Simulation summary

crystal	space group	method	result	observed
lutetium nickel copper silicide Lu<sub>6</sub>NiCu<sub>5</sub>Si<sub>6</sub>	No. 189	DFT-r2SCAN	ρ 8.51 g/cc; E<sub>compound</sub> − E<sub>competing</sub> phases 8 meV/atom; E<sub>coh</sub> 5.05 eV/atom; N(E<sub>F</sub>) 0.17 per eV per atom	-
indium niobium oxide InNbO<sub>3</sub>	No. 109	DFT-r2SCAN	ρ 5.67 g/cc; E<sub>compound</sub> − E<sub>competing</sub> phases 62 meV/atom; E<sub>coh</sub> 5.76 eV/atom	-
V<sub>3</sub>ReOs intermetallic	No. 160	DFT-r2SCAN	ρ 12.98 g/cc; E<sub>coh</sub> 6.34 eV/atom; N(E<sub>F</sub>) 0.576 per eV per atom	-
SrPoO<sub>3</sub>	No. 62	DFT-r2SCAN	ρ 7.25 g/cc; E<sub>compound</sub> − E<sub>competing</sub> phases -4 meV/atom; E<sub>coh</sub> 4.45 eV/atom	-
CsBiS<sub>2</sub>O<sub>8</sub>	No. 150	r2SCAN+rVV10	ρ 4.44 g/cc; E<sub>compound</sub> − E<sub>competing</sub> phases 21 meV/atom; E<sub>coh</sub> 4.38 eV/atom	-
zinc tin sulfide ZnSnS<sub>2</sub>	No. 61	DFT-r2SCAN	ρ 4.17 g/cc; E<sub>coh</sub> 3.35 eV/atom	-
lead iodide PbI<sub>2</sub>	No. 189	r2SCAN+rVV10	ρ 7.10 g/cc; E<sub>compound</sub> − E<sub>competing</sub> phases 84 meV/atom; E<sub>coh</sub> 2.65 eV/atom	PbI2 (P-3m1): cohesive energy = 139.7 kcal/mol; PbI2 (hexagonal, P-3m1): density = 6160 kg/m³ (298 K)
copper zinc scandium sulfide CuZn<sub>2</sub>ScS<sub>4</sub>	No. 160	DFT-r2SCAN	ρ 3.96 g/cc; E<sub>compound</sub> − E<sub>competing</sub> phases 82 meV/atom; E<sub>coh</sub> 3.99 eV/atom	-
Pd<sub>2</sub>GeAs	No. 187	DFT-r2SCAN	ρ 8.76 g/cc; E<sub>coh</sub> 4.06 eV/atom; N(E<sub>F</sub>) 0.344 per eV per atom	-
C15 Cr<sub>2</sub>Ti	-	DFT-r2SCAN	ρ 6.35 g/cc; E<sub>compound</sub> − E<sub>competing</sub> phases 82 meV/atom; E<sub>coh</sub> 3.80 eV/atom; N(E<sub>F</sub>) 0.46 per eV per atom	-
LiTiRuGe	F-43m	DFT-r2SCAN	ρ 6.93 g/cc; E<sub>compound</sub> − E<sub>competing</sub> phases 125 meV/atom; E<sub>coh</sub> 4.63 eV/atom; N(E<sub>F</sub>) 0.71 per eV per atom	-
lithium zinc iodide Li<sub>2</sub>ZnI<sub>4</sub>	No. 121	r2SCAN+rVV10	ρ 4.07 g/cc; E<sub>compound</sub> − E<sub>competing</sub> phases 7 meV/atom; E<sub>coh</sub> 2.60 eV/atom	-
GaLiGeSe<sub>4</sub>	No. 82	DFT-r2SCAN	ρ 4.34 g/cc; E<sub>compound</sub> − E<sub>competing</sub> phases 5 meV/atom; E<sub>coh</sub> 3.36 eV/atom	-
strontium aluminum tungsten oxide Sr<sub>4</sub>Al<sub>6</sub>WO<sub>16</sub>	No. 82	DFT-r2SCAN	ρ 3.71 g/cc; E<sub>compound</sub> − E<sub>competing</sub> phases 12 meV/atom; E<sub>coh</sub> 6.26 eV/atom	-
ordered Mg<sub>1.5</sub>Cd<sub>1.5</sub>Ag<sub>6</sub>Al	No. 146	DFT-r2SCAN	ρ 8.13 g/cc; E<sub>compound</sub> − E<sub>competing</sub> phases 17 meV/atom; E<sub>coh</sub> 2.60 eV/atom; N(E<sub>F</sub>) 0.21 per eV per atom	-
HfSeIBr	No. 62	r2SCAN+rVV10	ρ 6.00 g/cc; E<sub>coh</sub> 4.44 eV/atom	-
sodium copper magnesium telluride NaCuMgTe<sub>2</sub>	No. 156	r2SCAN+rVV10	ρ 4.54 g/cc; E<sub>compound</sub> − E<sub>competing</sub> phases 28 meV/atom; E<sub>coh</sub> 3.16 eV/atom	-
potassium radium fluoride KRa<sub>3</sub>F<sub>6</sub>	No. 166	DFT-r2SCAN	ρ 5.38 g/cc; E<sub>compound</sub> − E<sub>competing</sub> phases 45 meV/atom; E<sub>coh</sub> 4.65 eV/atom; N(E<sub>F</sub>) 0.09 per eV per atom	-
actinium gallium oxide AcGaO<sub>3</sub>	No. 8	r2SCAN+rVV10	ρ 7.44 g/cc; E<sub>compound</sub> − E<sub>competing</sub> phases 299 meV/atom; E<sub>coh</sub> 5.83 eV/atom	-
K<sub>3</sub>RbBH<sub>4</sub>	No. 115	DFT-r2SCAN	ρ 1.15 g/cc; E<sub>compound</sub> − E<sub>competing</sub> phases 19 meV/atom; E<sub>coh</sub> 2.38 eV/atom; N(E<sub>F</sub>) 0.28 per eV per atom	-
sodium scandium fluoride Na<sub>3</sub>ScF<sub>6</sub>	No. 14	r2SCAN+rVV10	ρ 2.99 g/cc; E<sub>compound</sub> − E<sub>competing</sub> phases -15 meV/atom; E<sub>coh</sub> 4.84 eV/atom	density = 2.87 g/cm³ (β, X-ray density, X-ray diffraction)
Ba<sub>2</sub>GeSe<sub>4</sub>	No. 11	r2SCAN+rVV10	ρ 5.13 g/cc; E<sub>compound</sub> − E<sub>competing</sub> phases -47 meV/atom; E<sub>coh</sub> 4.36 eV/atom	-
PdCs<sub>2</sub>I<sub>2</sub>Cl<sub>4</sub>	No. 139	DFT-r2SCAN	ρ 4.22 g/cc; E<sub>compound</sub> − E<sub>competing</sub> phases -21 meV/atom; E<sub>coh</sub> 2.77 eV/atom	-
yttrium bromide YBr<sub>2</sub>	No. 139	r2SCAN+rVV10	ρ 5.19 g/cc; E<sub>compound</sub> − E<sub>competing</sub> phases 126 meV/atom; E<sub>coh</sub> 4.25 eV/atom; N(E<sub>F</sub>) 0.28 per eV per atom	-